Calculated properties

- Sc2Rh4Pd2B (I4/mmm): r2SCAN meta-GGA unscreened Drude plasma energy 4.29 eV, minimum Drude plasma frequency over polarization directions 3.85 eV, lowest plasmon energy 9.82 eV, fraction of incident sunlight absorbed by an opaque specimen 43 %, luminous transmittance of a 10 nm thick film 15 %, spectral width of the hyperbolic regime 0.00 eV
- V3Cr2Rh (P4/mmm): r2SCAN meta-GGA unscreened Drude plasma energy 3.63 eV, minimum Drude plasma frequency over polarization directions 3.46 eV, lowest plasmon energy 10.34 eV, fraction of incident sunlight absorbed by an opaque specimen 40 %, luminous transmittance of a 10 nm thick film 13 %, spectral width of the hyperbolic regime 0.00 eV
- HfNbCAs (P-6m2): r2SCAN meta-GGA unscreened Drude plasma energy 2.24 eV, minimum Drude plasma frequency over polarization directions 2.04 eV, lowest plasmon energy 20.94 eV, plasmonic quality factor −ε1/ε2 at 633 nm 0.04, fraction of incident sunlight absorbed by an opaque specimen 46 %, luminous transmittance of a 10 nm thick film 28 %
- YCu2B2C (I4/mmm): r2SCAN meta-GGA unscreened Drude plasma energy 5.14 eV, minimum Drude plasma frequency over polarization directions 4.51 eV, lowest plasmon energy 18.06 eV, fraction of incident sunlight absorbed by an opaque specimen 46 %, luminous transmittance of a 10 nm thick film 39 %, spectral width of the hyperbolic regime 0.00 eV